Computed values

When Ga substituting for Si (site 2 of 3) in Sn3Si5Ge8 (I-4) (1 in 10) is calculated with GGA-PBEsol (remark: doubtful: it relaxed to a cell whose proportions differ from the given one's by over 8%), the substitution energy is 0.05 eV.
We ran GGA-PBEsol on C on the B site in hR24-WB3 (substituted fraction x = 1/24) and found that its density of states within about 0.4 eV of the Fermi energy is 0.126 states/eV per atom.
When LaYRhCu (110) (F-43m, No. 216) (slab thickness = 7.4 Å) is calculated with r2SCAN meta-GGA, the workfunction is 3.03 eV.
When a slab model of the (001) surface of IrGeSe (thickness: approx. 14 Å, indexing: ordered cell) is calculated with r2SCAN meta-GGA, the workfunction is 4.75 eV.
We ran GGA-PBEsol on the (11-20) surface of CsYCdBr6 (P312) (10.7 Å film) and found that its surface energy σ is 0.17 J/m².
We ran BEEF-vdW on Sr2Ti2Bi2OF2 (100) (I4/mmm, No. 139) (slab thickness = 4.1 Å) (remark: doubtful: it includes the strain energy of another functional's geometry) and found that its surface energy σ is 0.72 J/m².
When Sc6O3N2 (C2/m, No. 12) is calculated with r2SCAN meta-GGA, the crystal density is 4.253 g/cm^3, the mean distance to the closest neighbouring atom is 2.184 angstrom, the cell parameter a is 5.493 angstrom, the b-axis lattice constant is 9.506 angstrom, the lattice parameter c is 5.480 angstrom and the conventional unit cell angle β is 109.4 °.
We ran r2SCAN+D4 on double perovskite Sr2LuBiO6 (010) (slab thickness = 11.9 Å) and found that its EA is 4.50 eV.
When Mg on the Ti site (14-fold site) in Ti3Ru (P4/mmm, No. 123) (substituted fraction x = 1/24) is calculated with HSE06 hybrid DFT, the density of states within about 0.4 eV of the Fermi energy is 0.688 states/eV per atom.
When a neutral H interstitial in NbW5Mo2 (C2/m) (24-atom cell) is calculated with HSE12s, the density of states within about 0.4 eV of the Fermi energy is 0.352 states/eV per atom.
We ran GGA-PBEsol on a neutral vacant Al site (next to 2 As and 2 P) in Al2PAs (C2, No. 5) (vs. pure elements, 36 atoms/cell) (remark: doubtful: the cell, or its vacuum, may be too small for this result) and found that its E_form is 4.00 eV.
When Np2SO (P4/mmm, No. 123) is calculated with GGA-PBEsol, the total magnetic moment per atom is 1.76 μ_B/atom.
We ran SG4 on Mo on the Nb site (next to 8 Nb) in Nb3Ru (P4/mmm, No. 123) (substituted fraction x = 1/24) and found that its density of states within about 0.4 eV of the Fermi energy is 0.624 states/eV per atom.
When a neutral vacant Mn site in BaCaMn2O5 (P4/mmm, No. 123) (36-atom supercell) is calculated with r2SCAN meta-GGA (remark: not the ground state), the average displacement of first-nearest-neighbor atoms away from the defect site is 0.219 angstrom and the largest atomic shift in the host crystal is 0.318 angstrom.
We ran r2SCAN meta-GGA on Rb on the Ba site in BaSr2SnN (P2/m, No. 10) (substituted fraction x = 1/6) and found that its density of states within about 0.4 eV of the Fermi energy is 0.869 states/eV per atom.
When Sc2Cr2CSi2 (100) (C2/m, No. 12) (slab thickness = 8.5 Å) is calculated with GGA-PBEsol, the mean distance to the closest neighbouring atom is 2.137 angstrom, the z_max − z_min of the slab's atomic positions is 7.610 angstrom and the minimum distance between any two atoms is 1.824 angstrom.